Computed values

orthorhombic BVO
functional: DFT (r2SCAN)
lowest ω_opt(Γ) (< 0 if imaginary): 18.71 cm-1
average ε∞: 5.639
static refractive index n(0) averaged over directions: 2.375
measured: refractive index 2.51 (pucherite, at 671 nm, greatest principal value)

AgRh2Si (P4/mmm)
functional: hybrid DFT (HSE06)
theoretical energy gap: 0.00 eV

Ga2Te2S3 (C2/m)
functional: r2SCAN+rVV10
remark: doubtful
directional harmonic mean hole mass ⟨1/mh*⟩⁻¹: 0.227 m_0

TaW (P4/nmm)
functional: DFT-PBEsol
elastic Debye temperature θD: 315.1 K

Sb2GaN2As (P3m1)
functional: PET-OMat-S (machine-learned potential)
C44: 25.49 GPa
polycrystalline Poisson's ratio ν (Hill average): 0.388
vL (polycrystal): 3.850 km s⁻¹
aggregate shear-wave velocity VS: 1.648 km s⁻¹
elastic Debye temperature θD: 205.9 K

MgCu2SiSe4 (I-42m)
functional: hybrid DFT (HSE06)
unit-cell parameter a: 5.699 Å
c-axis length: 10.96 Å
ρ_calc: 4.623 g/cm3
average distance from each atom to its closest neighbor: 2.367 Å
average distance from Cu to its 4 nearest neighbors: 2.436 Å
measured: MgCu2SiSe4 (phase not stated): density 4.676 g/cm³ (single crystal, orthorhombic, calculated from X-ray cell)

TiNbGa2 (P4/mmm)
functional: PET-OMAD-S (machine-learned potential)
polycrystalline shear modulus in the Voigt-Reuss-Hill approximation: 58.62 GPa
VRH-averaged elastic modulus E: 152.8 GPa
C11: 156.1 GPa
C12: 125.3 GPa
C13: 97.67 GPa
C33: 216.3 GPa

ordered Mg0.5Cd0.5O (I-42d)
functional: AK13
remark: doubtful
directional harmonic mean hole mass ⟨1/mh*⟩⁻¹: 1.797 m_0

Sc2O2Se (P-3m1)
functional: PET-OMAD-S (machine-learned potential)
polycrystalline shear modulus in the Voigt-Reuss-Hill approximation: 72.03 GPa
VRH-averaged elastic modulus E: 183.2 GPa
C11: 219.7 GPa
C12: 93.96 GPa
C13: 88.07 GPa
C33: 224.0 GPa

Sc3AlN4 (Cmmm)
functional: DFT (r2SCAN)
volume per atom: 10.7 Å^3/atom

ordered Zr2Ge0.5Si0.5 (I422), -1.5% biaxial strain in the (100) plane
functional: r2SCAN+rVV10
volume per atom: 19.2 Å^3/atom

MgHgSe2 (P4/mmm)
functional: DFT (r2SCAN)
mean density of states in a window of roughly ±0.4 eV centred on EF: 0.216 states/eV per atom
Γ-point frequency of the computational cell's topmost phonon branch: 175.8 cm-1
mixing enthalpy with respect to Fm-3m MgSe and Fm-3m HgSe: 37.28 meV per atom